{"compound": "missing O atom with 2 Al in place of 2 of its Hf neighbours near the interface of monoclinic HfO2(001) on amorphous SiO2", "system": "0.7 Å into the monoclinic HfO2 from interface 1", "method": "TASK", "remark": "one site in one model; a metastable level in HSE06; involves a charge at which the stack's own anions bond to each other; the same calculation in HSE06 missed its lab check", "Fermi level above the monoclinic HfO2 VBM at which charge states +2 and +1 have equal formation energy [eV]": 0.39}